According to optB88-vdW//rev-vdW-DF2, the reaction Al(acac)(CH3)2* → Al(acac)(CH3)* + CH3* on Al/Ru-terminated RuAl(110) (acac: acetylacetonate) (remark: this method puts whole depositions too far uphill) has a ΔE of reaction with adsorbates at infinite separation of -0.02 eV. According to RPBE + defect scattering theory, interstitial vanadium paired with a vacant cobalt site in CoSi2 (cobalt disilicide) (Fm-3m) (in a hole beside the vacant site) (remark: not checked against measurements) has a specific residual resistivity (dilute limit) of 20.6 μΩ cm per at.%. According to ωB97M-V/SMD//B3LYP-D4, the aqueous cleavage of the Sn-O bond of Sn(OH)3-OSn(OH)2CH3 (a cluster model of a tin-oxo resist) by HF with H3O⁺ (3 further explicit waters, etchant at 1 mol/L, its parts already together, a path on which the metal first binds the new group) (remark: this method missed its lab check; the change with temperature is unreliable; the metal has fewer neighbors than in many solids, so may react far more easily than its film; the metal may hold too few waters; ωB97M-V's barriers on metals are below measured ones; forms with a further bridge, which can be much lower, were left out) has a log10 of the pseudo-first-order Eyring rate constant per bond in s⁻¹ at 80 °C and 1 mol/L preassociated etchant of 5.5. According to PBE0-D3(BJ), the gas-phase reaction [In(CF3)3]2 → 2 In(CF3)3 has a ΔS of reaction at T = 298 K and p = 1 bar of 199 J/(mol K).